First-principles data

Crystal	Symmetry	Case	Functional	Remark	Result
amorphous In-Ga-O with In:Ga = 1:2	-	In atom (neighbours O at 2.03, 2.04, 2.20, 2.22 and 2.30 Å; H at 2.19 Å; nearest metal Ga at 3.07 Å; 2.19 Å from the defect) at an O vacancy holding two H (charge +1; as two H on metals; the missing O was bonded to 1 In and 2 Ga; nearest metals Ga at 1.8 Å, In at 2.4 Å, In at 3.1 Å, Ga at 3.3 Å and Ga at 3.4 Å)	r2SCAN meta-GGA	a learned potential made the glass; this form is never the stable one in HSE06	s-like net spin within the atom's PAW radius -0.003 electrons; l = 1 projected spin population in the atom's PAW augmentation sphere -0.001 electrons; d-projected spin population within the atomic PAW sphere 0.003 electrons
the gas-phase dissociative ionization e⁻ + AlH(OSiH3) → AlH⁺ + SiH3O + 2 e⁻	-	-	r2SCAN-D4//ωB97X-D3(BJ)	not checked against measurements	0 K thermochemical limit for the reaction 12.46 eV
RhAl (rhodium aluminide)	Pm-3m	V_Rh-V_Al divacancy	GGA-PBEsol	the same calculation in r2SCAN missed its lab check on diffusion in compounds	effective E_f of the defect in stoichiometric material at 300 °C 2.08 eV
NH3 + SiH(NH2)3 → H2 + Si(NH2)4 transition state (gas phase)	-	singlet path; second reactant: a molecular model of a hydride on nitride; surface modeled: silicon nitride	ωB97X-D3(BJ)	-	Si-N distance (forming bond) 1.88 angstrom; BO_Mayer(Si–N) of the forming bond 0.71
amorphous Al2O3 with 7.2 OH per 100 Å² of surface	-	trimethylaluminium adsorbed on a full inhibitor layer of aniline (bound by aniline + OH* → C6H6N* + H2O; 4.5 per nm²), 1.11 nm² supercell	r2SCAN+rVV10	not checked against measurements; one patch of a glass that a learned potential made; the slab has a lower form	non-dissociative adsorption energy (negative if bound) -0.50 eV
reaction 2 Ru(chd)(CO)3(g) + 6 SiH3Cl(g) → Ru2Si3(s) + 2 chd(g) + 3 SiCl2(g) + 6 CO(g) + 9 H2(g)	-	chd: 1,3-cyclohexadiene	ωB97M(2) with measured sublimation enthalpies and rev-vdW-DF2's formation energy of the solid	the same calculation in ωB97M-V missed its lab check	ΔrH(298 K) 5.31 eV
Si0.5Ge0.5(100)-(2×1), with one H on each dimer atom, after replacing 0.8 H per nm² by F	-	1.23 nm² cell	r2SCAN+rVV10	from a provisional projection; one random arrangement of the alloy	mean back-bond ICOHP before the modification step for surface silicon that takes up 1 added F (only bonds to germanium and silicon that remain intact) -5.32 eV; mean back-bond ICOHP after the modification step for surface silicon bearing 1 added F (intact bonds to germanium and silicon only) -5.45 eV
amorphous In-Zn-O with In:Zn = 1:3	-	H atom (neighbours Zn at 1.63 Å (which has 3 O), Zn at 1.86 Å (3 O), In at 2.30 Å (5 O); nearest O at 2.76 and 2.89 Å; H at 1.98 Å) at an O vacancy holding two H (charge +1; as two H on metals; the missing O was bonded to 1 In and 3 Zn; nearest metals Zn at 1.9 Å, Zn at 2.1 Å, Zn at 2.2 Å, In at 2.4 Å and Zn at 3.0 Å)	HSE06 on r2SCAN geometries	a learned potential made the glass; the structure isn't a minimum in HSE06; this form is never the stable one in HSE06	s-like net spin within the atom's PAW radius 0.066 electrons
ionizing electron–InF2(OH) collision producing InF2 + OH⁺ + 2e in the gas phase	-	-	r2SCAN-D4//ωB97X-D3(BJ)	not checked against measurements	0 K thermochemical limit for the reaction 16.23 eV
gaseous MoCpH(CO)3	-	-	ωB97M-V//PBE0-D3(BJ)	-	ground-state multiplicity 1
chlorine interstitial (Cl_i) in a-In-Ga-Zn-O with In:Ga:Zn = 3:2:1	-	site-averaged, EF at the CBM, relative to ½Cl2	HSE06 hybrid DFT	a learned potential made the glass; not checked against measurements	defect formation energy, q = -1 -0.34 eV
wurtzite GaN with Li on 2.08% of the cation sites and Zr on 4.17% of the cation sites	-	stress-free, one quasi-random Ga45Zr2LiN48 cell, uniform polarization reversal through the layered hexagonal structure	r2SCAN meta-GGA	not checked against measurements	polarisation switching barrier 417.4 meV per formula unit; reaction energy of polarization switching, E_final − E_initial, without dopant rearrangement -1.2 meV per formula unit; c-axis spontaneous polarization, half the polarization change on switching 130.8 μC/cm2
decomposition of the RhCl adsorbate to Rh and Cl adatoms on rhodium (111)	-	-	harmonic transition-state theory on r2SCAN+rVV10//rev-vdW-DF2	the same calculation in rev-vdW-DF2 missed its lab check on barriers; the slab's lower magnetic state isn't used	log10(k1/s⁻¹), forward step, T = 200 °C 10.0; log10(k1/s⁻¹), forward step, T = 300 °C 10.4; log10(k1/s⁻¹), forward step, T = 400 °C 10.8; 300 °C reverse rate constant per site at unit coverages, log10(k/s⁻¹) 10.4
amorphous InGaZnO4 (cooled at 3 K/ps)	-	Zn atom (bonded to 4 O; 3.60 Å from the defect) at an O vacancy holding one H (charge -1; as H on metal; the missing O was bonded to 2 Ga and 1 Zn; nearest metals Ga at 1.6 Å, Zn at 1.7 Å, Ga at 2.1 Å, Ga at 3.1 Å and Zn at 3.5 Å)	HSE06 on r2SCAN geometries	such values missed their lab check; a learned potential made the glass; it may ionize in a larger cell; metals trap two of the electrons, and in HSE06 such forms are almost never as stable as charge +1	zinc-67 quadrupolar coupling C_Q -19.5 MHz
Cl⁻ formation from gaseous YCl3(NH3) by electron-induced ion-pair dissociation, leaving YCl2(NH3)⁺	-	-	B2GP-PLYP-D3(BJ)//ωB97X-D3(BJ)	not checked against measurements	0 K thermochemical limit for the reaction 7.78 eV
transfer of the cyclic CCHCHCHCH ligand from adsorbed Ru(cyclo[CCHCHCHCH])(CH3)(CO)2 to the Ru(0001) surface, giving Ru(CH3)(CO)2* and cyclo[CCHCHCHCH]*	-	-	rev-vdW-DF2	-	r(Ru···C) of the scissile bond in the transition structure 2.67 angstrom; ν_imag of the transition state (magnitude, slab frozen) 90 1/cm; Q_ads^TS (Bader, net) -1.25 e; ZPE correction to the forward barrier -0.05 eV
gas-phase reaction RuO4 + HOSiH2OSiH2OH → RuO3(OSiH2OSiH2OH)(OH)	-	second reactant: a molecular model of a pair of neighbouring silanols; surface modeled: silica	transition-state theory with Eckart tunneling on ωB97M-V//ωB97X-D3(BJ)	not checked against measurements; a proton relay through the neighboring OH wasn't searched, and can be far lower	log₁₀[k∞(100 °C)/(cm³ molec⁻¹ s⁻¹)] -31.1; log₁₀[k∞(200 °C)/(cm³ molec⁻¹ s⁻¹)] -27.8; log₁₀[k∞(300 °C)/(cm³ molec⁻¹ s⁻¹)] -25.6; log₁₀[k∞(400 °C)/(cm³ molec⁻¹ s⁻¹)] -24.0
initially clean Ni(111) after adsorption of 1.6 H atoms per nm²	-	reaction 1/2 H2(g) → H(surface), 0.62 nm² surface cell	r2SCAN+rVV10	this method missed its lab check	ΔEr averaged over coverage from 0 to this value -0.53 eV
Mo (molybdenum)	Im-3m	B–vacancy complex, relative to the vacancy-free host, B adjacent to 13 Mo, B2H6 as B source and H2 as by-product	r2SCAN meta-GGA	not checked against measurements	energy of solution ΔE_sol (ZPE not included) 2.25 eV; ZPE-corrected solution energy 1.85 eV
amorphous phase of In-Ga-Zn-O with 2:1:2 cation stoichiometry	-	O atom (bonded to 2 In and 2 Zn; 3.43 Å from the defect) at interstitial H (charge +1; as a hydroxyl; nearest metals Zn at 2.4 Å, Zn at 2.5 Å, In at 2.8 Å, Ga at 3.0 Å and In at 3.1 Å)	r2SCAN meta-GGA	not checked against measurements; a learned potential made the glass; without the cell's charged background, about 0.2 eV higher per unit of positive charge; with the core hole its sign may differ	initial-state O 1s core-level binding energy shift relative to the O average in the defect-free film 0.13 eV; O 1s binding energy shift without final-state effects, relative to the same atom in the absence of the defect 0.20 eV
a-SiBCN (8 at.% H, Si28B24N54C8H10 supercell)	-	reaction B-N + NH3 → B-NH2 + H-N of one molecule with one B-N bond, at a single typical bond 1.58 Å long, where the attacked boron has 3 B–N bonds and the leaving nitrogen has 3 N–B and 1 N–Si bonds, the reacting one at 103°, 106° and 136° to the others	r2SCAN+rVV10	not checked against measurements; the glass is a bond-switching model; other bonds change too; this glass's gap and easiest reactions may be those of defects	pre-reactive complex energy relative to the separated reactants (free molecule and empty glass) -0.33 eV
amorphous SiO2 with 4.1 OH per 100 Å² of surface	-	reaction [C4H10O3P]* + Ru(chd)(CO)3 → [C4H10O3P]Ru(chd)(CO)2* + CO (Ru(chd)(CO)3 = tricarbonyl(1,3-cyclohexadiene)ruthenium) at a full inhibitor layer of butylphosphonic acid (bound by BuPO3H2 + OH* → PC4H10O3* + H2O; 3.4 per nm²), in-plane cell area 1.45 nm², pressure of the gas 10 Pa	transition-state theory on rev-vdW-DF2//r2SCAN+rVV10	not checked against measurements; from a constrained structure, not a true saddle; one patch of a glass that a learned potential made; the slab has a lower form; with estimated vibrations	log10 of the site-normalised net rate (s⁻¹) at 150 °C, parallel reactions not considered -16.6; log10 of the site-normalised net rate (s⁻¹) at 250 °C, parallel reactions not considered -13.5; log10 of the site-normalised net rate (s⁻¹) at 350 °C, parallel reactions not considered -11.3
MgO	Fm-3m	interstitial N	HSE06 hybrid DFT	a lower state may be missing; this method missed its lab check on levels	no-phonon line energy for hole trapping by the defect in charge state -1 3.85 eV; relaxation energy for hole capture in charge state -1 1.62 eV; mean energy of the phonons coupled to hole capture by a centre of charge -1 90 meV; lower-bound Huang-Rhys factor for capture of a hole by the defect with charge -1 18.1; ΔEb (classical, nonradiative hole capture, q = -1) 0.76 eV; luminescence peak if a centre of charge -1 captures a hole radiatively 2.23 eV
gas-phase fragmentation reaction [MoCl(CO)5]⁺ → [CO]⁺ + MoCl(CO)4	-	-	ωB97M-V//ωB97X-D3(BJ)	not checked against measurements; far from the other functionals	dissociation energy (T = 0 K) 7.61 eV
SiH3SiH2* → SiH3* + SiH2* on Cu(111)	-	-	rev-vdW-DF2	this method missed its lab check	activation barrier relative to the adsorbed reactant 0.17 eV
oxidative attack of peracetic acid on the Si–Ge bond of SiH2(GeH3)–GeH3 (a cluster mimicking SiGe) in aqueous medium	-	3 additional explicit waters, etchant concentration 1 mol L⁻¹, via a stepwise oxidation mechanism, not the lowest route located	ωB97M-V/C-PCM//B3LYP-D4	this method missed its lab check; ωB97M-V's barriers for Ge and SiGe are far above those from measured etch rates	Gibbs free energy barrier at 25 °C (largest rise from the reactants or any preceding minimum) 129.5 kJ mol⁻¹
bond cleavage in SiF2CH3* yielding CH3* and SiF2* on a hexagonal MoSi2(10-11) surface terminated by Si atoms	-	-	rev-vdW-DF2	-	r(C···Si) of the scissile bond in the transition structure 2.08 angstrom; ν_imag of the transition state (magnitude, slab frozen) 179 1/cm; Q_ads^TS (Bader, net) -0.36 e; ZPE correction to the forward barrier -0.04 eV
Lu4C7	P21/c	relaxed using the r2SCAN functional, a the shortest axis and b the longest	GGA-PBEsol	its Fermi surface is small, so slight doping could change this greatly; it has a gap, or nearly one, in some functional, so may be no metal	resistivity × mean free path (constant MFP, based on direction-averaged conductivity) 165 ×10⁻¹⁶ Ω m²
aqueous [ZnF3(H2O)2]⁻ ion	-	trigonal bipyramid, spin singlet	B3LYP-D4/C-PCM with no outer waters	-	O–H bond length of the H with the most positive partial charge 0.971 angstrom; vibrational ZPE 135.9 kJ mol⁻¹; number of atoms directly bonded to the zinc atom 5
CHCHCHCHC(CH)O* + O* → CHCHCHCHC(C)O* + OH* on Ir(211)	-	-	rev-vdW-DF2	-	r(C···H) of the scissile bond in the transition structure 1.42 angstrom; d(H–O) at the transition state for the incipient bond 1.23 angstrom; ν_imag of the transition state (magnitude, slab frozen) 1495 1/cm; Q_ads^TS (Bader, net) -1.29 e; ZPE correction to the forward barrier -0.15 eV
MoO(HCl)N_ads → MoON_ads + HCl_ads on Mo2N(001) (β phase, Mo/N surface termination)	-	-	r2SCAN+rVV10//rev-vdW-DF2	the same calculation in rev-vdW-DF2 missed its lab check	activation barrier relative to the adsorbed reactant 0.56 eV
H_i in a-In-Ga-O (In:Ga = 2:1)	-	q = -1, H–Ga = 1.81 Å, H–In = 1.83 Å, nearest O at 2.46 Å from H	r2SCAN meta-GGA	a learned potential made the glass; this method's wavenumbers just missed their lab check	maximum harmonic vibrational wavenumber of H 1630 1/cm; QTAIM charge of H -0.47 e